Simulation summary

At the HSE06 hybrid DFT level, a strontium atom occupying a hafnium lattice site complexed with a magnesium atom occupying a hafnium lattice site in HZO in #7 (ordered alloy) (remark: the host may rearrange around Mg_Hf–Sr_Hf(+2); the host may rearrange around Mg_Hf–Sr_Hf(+1)) shows a transition level above valence band (+2/+1) of 0.48 eV and a transition level below conduction band (+2/+1) of 5.11 eV.

According to HSE06 hybrid DFT, Sn on In's site in ZnIn2Te3Se in P1 (site 1a at 0.24 0.76 0.48) has a transition level above valence band (+1/0) of 1.18 eV, a transition level below conduction band (+1/0) of 0.46 eV, a transition level above valence band (0/-1) of 1.29 eV and a transition level below conduction band (0/-1) of 0.35 eV.

According to HSE06 hybrid DFT, Cr on Al's site in Sr3Al2As4 in C2/c has a transition level above valence band (+1/0) of 0.07 eV, a transition level below conduction band (+1/0) of 1.71 eV, a transition level above valence band (0/-1) of 0.51 eV, a transition level below conduction band (0/-1) of 1.27 eV, a transition level above valence band (-1/-2) of 1.26 eV and a transition level below conduction band (-1/-2) of 0.52 eV.

According to r2SCAN meta-GGA, the fluorine interstitial complexed with an aluminum atom occupying a silicon lattice site in alpha-quartz silica (remark: Al_Si–F_i(0) can rearrange into a lower defect; Al_Si–F_i can rearrange into a lower defect) has a transition level above valence band (+1/0) of -0.19 eV and a transition level above valence band (0/-1) of 1.37 eV.